Simulation summary

When trigonal RbLuHf2O6 (P-3m1, #164) is calculated with r2SCAN+rVV10, the net magnetization is 0.0 μB/atom. We ran r²SCAN on hexagonal HfCuSn (P6_3mc, #186) and found that its net magnetization is 0.0 μB/atom. We ran PBE on tetragonal HfOTe (P4/nmm, #129) and found that its net magnetization is 0.0 μB/atom. We ran r²SCAN on pyrite-type TiO2 (Pa-3) and found that its net magnetization is 0.0 μB/atom. When cubic K2BeF4 (Fd-3m, #227) is calculated with r²SCAN, the net magnetization is 0.0 μB/atom. We ran r2SCAN+D3 on monoclinic Mg(OH)2·H2O (C2, #5) and found that its net magnetization is 0.0 μB/atom. We ran r²SCAN on tetragonal LiCdIn2P3 (I-4m2, #119) and found that its net magnetization is 0.0 μB/atom. When orthorhombic YNiSn (Pnma, #62) is calculated with r²SCAN, the net magnetization is 0.0 μB/atom. We ran BEEF-vdW on monoclinic Fe2Se3 (Cc, #9) and found that its net magnetization is 0.0 μB/atom. When cubic Ra2LaTaO6 (Fm-3m, #225) is calculated with HSE06, the net magnetization is 0.0 μB/atom. We ran r2SCAN+rVV10 on orthorhombic B2O3 (P2_12_12_1, #19) and found that its net magnetization is 0.0 μB/atom. When tetragonal Cs2CdCrCl6 (I4/mmm, #139) is calculated with r2SCAN+rVV10, the net magnetization is 0.4 μB/atom. When orthorhombic LaNiO3 (Pnma, #62) is calculated with r2SCAN+U, the net magnetization is 0.2 μB/atom. We ran r2SCAN+rVV10 on VFeRuSi (F-43m) and found that its net magnetization is 0.0 μB/atom. When triclinic (C2H2NCl3)(Cl2) (P-1, #2) is calculated with r2SCAN+D4, the net magnetization is 0.0 μB/atom. When tetragonal LiBaSb (I4_1md, #109) is calculated with HSEsol, the net magnetization is 0.0 μB/atom.